DFT results

- BaMnO2 (space group P3121), (01-12) slab, slab: large: the study of adsorption in HSE06 (starting from r2SCAN's structures) CO adsorption energy (HSE06) -0.15 eV